Simulation summary

| Formula | Symmetry | Functional | Reflectance (450 nm) [%] | Reflectance (550 nm) [%] | Reflectance (633 nm) [%] | Reflectance (650 nm) [%] |
|---|---|---|---|---|---|---|
| Sr₂ZnIn₂ | No. 38 | r2SCAN | 47 | 48 | 59 | 60 |
| Rh₉IrZn₂ | No. 123 | r2SCAN | 71 | 76 | 78 | 79 |
| Ag₆InAl | No. 123 | r2SCAN | 68 | 78 | 84 | 84 |
| Ti4Ru3Ir | Pmmm | r2SCAN | 62 | 56 | 57 | 57 |
| Y₂IrAuAl₄ | No. 38 | r2SCAN | 48 | 53 | 58 | 57 |
| LaPt₄Cu | No. 187 | r2SCAN | 56 | 59 | 59 | 60 |
| TiTa₃Ir₄ | No. 123 | r2SCAN | 56 | 51 | 47 | 46 |
| BaCaPd₈B₂ | No. 191 | r2SCAN | 50 | 52 | 49 | 49 |
| Rh₂CdIn | No. 225 | r2SCAN | 50 | 54 | 57 | 57 |
| Pd₇ZnSb₂Te₂ | No. 139 | r2SCAN | 59 | 62 | 69 | 70 |
| BaCuAl₂ | No. 63 | r2SCAN | 47 | 46 | 50 | 49 |
| HfZn₂Ga₂ | No. 63 | r2SCAN | 54 | 54 | 55 | 55 |
| ZnGa₈Al₂ | No. 123 | r2SCAN | 93 | 93 | 93 | 93 |
| La₃Pt₃Zn | No. 63 | r2SCAN | 41 | 55 | 60 | 60 |
| Y₂C | No. 194 | r2SCAN | 37 | 36 | 36 | 36 |
| Pd₃Ge₄ | No. 166 | r2SCAN | 60 | 59 | 59 | 60 |
| CaLaPdGe2 | C2/m | r2SCAN | 44 | 47 | 44 | 44 |
| PrFe₂Ge₂ | No. 139 | r2SCAN | 39 | 44 | 47 | 48 |
| Ca₅PdAu₄ | No. 123 | r2SCAN | 48 | 52 | 62 | 64 |
| FeCo₂Al₃ | No. 123 | r2SCAN | 44 | 51 | 51 | 50 |
| VB3 | Amm2 | r2SCAN | 48 | 52 | 52 | 52 |
| YAl₆ | No. 125 | r2SCAN | 72 | 66 | 63 | 63 |
| SrPdSi | P21/c | r2SCAN | 46 | 52 | 54 | 55 |
| LaCuAu₄In₂ | No. 166 | r2SCAN | 56 | 65 | 64 | 66 |
| La8CoNi2Ru | P2/m | r2SCAN | 52 | 53 | 52 | 52 |
| Zr₂IrAs | No. 11 | r2SCAN | 45 | 46 | 47 | 47 |
| Hf₂Pd₅Pt₅ | No. 12 | r2SCAN | 56 | 56 | 57 | 58 |
| La₅Cu₄AuAl₁₅ | No. 107 | r2SCAN | 55 | 58 | 59 | 59 |
| ZrTaC | No. 156 | r2SCAN | 42 | 47 | 48 | 47 |
| Zr₂Ag | No. 12 | r2SCAN | 57 | 58 | 58 | 57 |
| A15 Nb₃Bi | - | r2SCAN | 54 | 59 | 57 | 57 |
| Mg15Si | P-6m2 | r2SCAN | 88 | 88 | 87 | 87 |